PBEsol gives W5HfTa4 (P4/mmm) a heat of formation of -0.04 eV atom⁻¹.

r²SCAN gives SnTaZrS6 (Cm) (remark: doubtful: it includes the strain energy of another functional's geometry) a heat of formation of -1.14 eV atom⁻¹.

r²SCAN gives MoVHf4N4 (Cm) a heat of formation of -1.43 eV atom⁻¹.

PBEsol gives AlCu2Sr2 (R-3m) a heat of formation of -0.16 eV atom⁻¹.

r²SCAN predicts that Bi2MgO6 (P-31m) has a heat of formation of -1.31 eV atom⁻¹.

SG4 predicts that ordered BaAl0.5Ga0.5SnH (P3m1) (remark: doubtful: it includes the strain energy of another functional's geometry) has a heat of formation of -0.53 eV atom⁻¹.

PBEsol gives ordered Mg0.2Zn0.8Se0.4Te0.6 (R3m) a heat of formation of -0.54 eV atom⁻¹.

MACE-MPA-0 (machine-learned potential) gives Ag3AsO3 (R3c) a heat of formation of -0.63 eV atom⁻¹.

TM gives Cr6N (P-31m) (remark: doubtful: it includes the strain energy of another functional's geometry) a heat of formation of 0.07 eV atom⁻¹.

PET-OMat-S (machine-learned potential) gives Ti2SiBiTe2 (P-4m2) (remark: doubtful: it includes the strain energy of another functional's geometry) a heat of formation of -0.30 eV atom⁻¹.

PBEsol predicts that Bi2Sr2S7 (Imma) has a heat of formation of -0.77 eV atom⁻¹.

LDA predicts that Al3CoY3Si2 (P-62m) (remark: doubtful: it includes the strain energy of another functional's geometry) has a heat of formation of -0.76 eV atom⁻¹.

HSE06 predicts that YAgMo2O8 (P-3m1) has a heat of formation of -2.15 eV atom⁻¹.

r²SCAN predicts that AlNi5Nb2 (Pmmm) has a heat of formation of -0.15 eV atom⁻¹.

r²SCAN+rVV10 predicts that ZrMoSe3Te (Pm) has a heat of formation of -0.83 eV atom⁻¹.

PBEsol gives ordered Cd0.25Hg0.5Zn0.25O (Cmmm) a heat of formation of -0.67 eV atom⁻¹.

N12 predicts that InFeMn (Pnma) (remark: doubtful: it includes the strain energy of another functional's geometry) has a heat of formation of 0.21 eV atom⁻¹.

OFR2 gives AuMo2 (I4/mmm) (remark: doubtful: it includes the strain energy of another functional's geometry) a heat of formation of 0.26 eV atom⁻¹.

r²SCAN+rVV10 gives RaCd2P2 (P-3m1) (remark: doubtful: it includes the strain energy of another functional's geometry) a heat of formation of -0.67 eV atom⁻¹.

MACE-MPA-0 (machine-learned potential) gives Sn5C4O (R-3m) a heat of formation of 0.77 eV atom⁻¹.

PET-OMat-S (machine-learned potential) predicts that MoPt3Si5 (P3m1) has a heat of formation of -0.33 eV atom⁻¹.

PBEsol gives CuPdCo4 (P-6) a heat of formation of 0.10 eV atom⁻¹.

SevenNet-0 (machine-learned potential) gives Cu4AgRu2 (R3m) a heat of formation of 0.25 eV atom⁻¹.

MS-PBEl predicts that ordered HgSe0.375Te0.625 (P3m1) (remark: doubtful: it includes the strain energy of another functional's geometry) has a heat of formation of -0.19 eV atom⁻¹.